compound & space group & system & functional & remark & result & experimental value \\
\hline
Ca$_3$Hg$_2$As$_4$ & C2/m & - & DFT-r2SCAN & - & formation energy -0.84 eV per atom & - \\
Nb$_2$Ni & P4/nmm & - & MACE-MPA-0 (machine-learned potential) & - & elastic constant C44 60.17 GPa; Poisson's ratio (Hill average) 0.343; longitudinal speed of sound in a polycrystal 5.659 km/s; transverse speed of sound in a polycrystal 2.764 km/s; elastic Debye temperature 368.4 K & - \\
Rb$_2$NiBr$_4$Cl$_2$ & I4/mmm & - & DFT-HSE06 & - & theoretical widest gap near the Fermi level 0.792 eV; theoretical gap between filled and empty levels 0.792 eV & - \\
Rb2CuAuBr6 & I4/mmm & - & DFT-PBEsol & - & electron effective mass 0.21 electron masses & - \\
YScAg4 & Cmmm & - & rev-vdW-DF2 & doubtful: it includes the strain energy of another functional's geometry & formation energy -0.33 eV per atom & - \\
CaMgLaAg & P4mm & - & PET-MAD-S 1.6 (machine-learned potential) & - & lowest optical phonon at the zone centre (negative if imaginary) 81.52 cm⁻¹ & - \\
LiPdH & P4/mmm & (110) surface, 15.6 Å film & DFT-HSE06 & - & work function 3.36 eV & - \\
FrNa$_2$SbS$_4$ & I-42m & - & PET-MAD-S 1.6 (machine-learned potential) & - & volume 31.1 Å³ per atom & - \\
V$_3$Cr$_5$ & Im-3m & neutral vanadium vacancy ($\mathrm{Vac_{V}}$), 32-atom supercell, Cr-rich conditions & DFT-HSE06 & doubtful: it includes the strain energy of another functional's geometry & formation energy 5.98 eV & - \\
Pt$_2$Ni$_2$Cu$_2$Al$_9$ & P-3m1 & Ga atom occupying an Al lattice site ($\mathrm{Ga_{Al}}$) (next to 6 Ni), 1 of 27 replaced & DFT-r2SCAN & - & substitution energy 0.43 eV & - \\
cubic BaFeO$_3$ & Pm-3m & Sn atom occupying a Fe lattice site ($\mathrm{Sn_{Fe}}$), 1 of 8 replaced & DFT-PBEsol & - & density of states within about 0.4 eV of the Fermi level 0.261 states/eV per atom; spin polarisation near the Fermi level -23.46 %; net spin moment of the cell 24.82 μB; largest spin moment on one atom 2.802 μB & - \\
Ta$_4$Ti$_3$C$_7$ & R3m & Ag atom occupying a Ti lattice site ($\mathrm{Ag_{Ti}}$) (site 3 of 3), 11.1% Ag doping & DFT-r2SCAN & - & density of states within about 0.4 eV of the Fermi level 0.294 states/eV per atom & - \\
In$_7$P$_4$As$_3$ & Cm & - & DFT-HSE06 & - & formation energy -0.34 eV per atom & - \\
H$_2$MnOCl$_2$ & Pnma & (100) slab, thickness t = 4.4 Å & HSE12 & - & ionization energy 7.14 eV & - \\
Pt$_3$AgCu$_2$Al$_2$ & Pmmm & neutral Cu antisite on the Al site ($\mathrm{Cu_{Al}}$), 32-atom cell, μ$_i$ = μ$_i$(pure element) & DFT-HSE06 & doubtful: it includes the strain energy of another functional's geometry & formation energy 1.45 eV & - \\
Fe2Co3Ir7 & Cmmm & - & PBEsol+DMFT & - & theoretical band gap 0.00 eV & - \\
TiTaNbRh & P4mm & - & DFT-r2SCAN & - & volume 16.5 Å³ per atom & - \\
stannite Cu$_2$ZnSiTe$_4$ & I-42m & S atom occupying a Te lattice site ($\mathrm{S_{Te}}$), 1 of 16 replaced & DFT-HSE06 & - & theoretical widest gap near the Fermi level 1.118 eV; theoretical gap between filled and empty levels 1.118 eV & undoped Cu2ZnSiTe4 (stannite, I-42m): band gap 1.47 eV (300 K, direct) \\
MgHf$_2$C & R-3m & N atom occupying a C lattice site ($\mathrm{N_{C}}$), 1 of 13 replaced & rev-vdW-DF2 & doubtful: it includes the strain energy of another functional's geometry & substitution energy -1.85 eV & - \\
Mg$_2$ZrPt$_9$ & P4/mmm & Ni atom occupying a Pt lattice site ($\mathrm{Ni_{Pt}}$) (site 1 of 4), 1 of 18 replaced & DFT-PBEsol & - & substitution energy 0.62 eV & - \\
ZrTiZnGa & I-4m2 & Li substituting for Ga, 20% Li & rMS-RPBEl & - & density of states within about 0.4 eV of the Fermi level 0.766 states/eV per atom & - \\
IrCo$_2$Ni & I-4m2 & neutral Co vacancy ($\mathrm{V_{Co}}$) (site 1 of 2), 32-atom cell, μ$_i$ = μ$_i$(pure element) & r2SCAN+rVV10 & doubtful: it includes the strain energy of another functional's geometry & formation energy 2.04 eV & - \\
Ta3Nb2C5 & Immm & (001) surface, 15.7 Å film & DFT (LDA) & - & density of states within about 0.2 eV of the Fermi level 0.378 states/eV per atom & - \\
Cd8O2SeS5 & Pm & - & SevenNet-l3i5+D3(BJ) (machine-learned potential) & - & volume 23.1 Å³ per atom & - \\